{"formula": "a-InGaZnO4 (low density, 4.75 g/cc)", "case": "O atom (bonded to 2 In and 1 Ga; 2.96 Å from the defect) at an O vacancy holding one H (charge +1; as H on metal; the missing O was bonded to 2 In and 1 Zn; nearest metals In at 2.1 Å, Zn at 2.5 Å, In at 2.6 Å, Zn at 2.9 Å and Zn at 3.7 Å)", "xc": "r²SCAN", "remark": "such values missed their lab check; a learned potential made the glass", "nuclear quadrupole coupling constant C_Q of ¹⁷O [MHz]": 6.28, "electric field gradient asymmetry parameter": 0.38}